Simulation summary

According to one-shot HSE06 on r²SCAN+rVV10 orbitals and geometries, a free-standing (010) film of 6 cation layers cut from monoclinic (P21/c) HfO2 (in-plane lattice relaxed, with areas as cut, bare) (remark: this method missed its lab check; the k-mesh can miss a band edge) has an ionisation energy I from bulk Ev (mean of top and bottom faces) of 8.98 eV.
At the one-shot HSE06 on r²SCAN+rVV10 orbitals and geometries level, a free-standing (001) slab of polar orthorhombic (Pca21) ZrO2 with 6 cation layers (polar axis c, with 1 HCl taken up on each face per 27 Å² cell, faces named by its polarization as cut) (remark: not checked against measurements; the film left that phase as it relaxed, and what it became depends on the search; sensitive to the arrangement of H; the k-mesh can miss a band edge) shows an ionization energy at the positive polar face of 7.94 eV, an ionisation energy I of the surface with negative bound charge of 8.20 eV, a χ (P⁺ surface) of 2.81 eV, an EA of the negatively polarized surface of 3.07 eV and a calculated E_gap (counting any surface states) of 5.13 eV.
According to HSE06 on r²SCAN+rVV10 geometries, a free-standing (001) slab of polar orthorhombic (Pca21) Hf0.5Zr0.5O2 with 6 cation layers (polar axis c, Hf and Zr in alternate planes, at -3% biaxial strain, bare, faces named by its polarization as cut) (remark: not checked against measurements; the film left that phase as it relaxed, and what it became depends on the search; the k-mesh can miss a band edge) has an ionization energy at the positive polar face of 8.54 eV, an ionisation energy I of the surface with negative bound charge of 8.53 eV, a χ (P⁺ surface) of 3.18 eV, an EA of the negatively polarized surface of 3.18 eV and a calculated E_gap (counting any surface states) of 5.35 eV.